trigonal In2AlSb3 (P3m1, trigonal), (11-20)-oriented surface, 6.8 Å slab
functional: PBE0@PBE
calculated band gap: 1.21 eV

rhombohedral BiSbSeTe2 (R3m, rhombohedral), sheet, 1L nanosheet
functional: optB88-vdW
calculated band gap: 0.86 eV